Calculated properties

triclinic CuMo2Cl7 [P-1] | r2SCAN+rVV10 | net magnetization: 0.0 Bohr magnetons per atom
tetragonal SrBe2P2 [I4/mmm] | PBE | net magnetization: 0.0 Bohr magnetons per atom
rhombohedral Mn7MoO12 [R3m] | r2SCAN | net magnetization: 0.0 Bohr magnetons per atom
RbLaTc2O6 [P4/mmm] | r2SCAN | net magnetization: 0.0 Bohr magnetons per atom
orthorhombic Na5Fe6Ge2As4 [Cmm2] | r2SCAN | net magnetization: 0.0 Bohr magnetons per atom
Mn3(BO3)2 [Pnnm] | r2SCAN | net magnetization: 0.0 Bohr magnetons per atom
Gd2PdP2 [P63/mmc] | r2SCAN (remark: the magnetic order is undecided) | net magnetization: 2.8 Bohr magnetons per atom
tetragonal NaTmF4 [P4/nbm] | r2SCAN (remark: 4f moments left out) | net magnetization: 0.0 Bohr magnetons per atom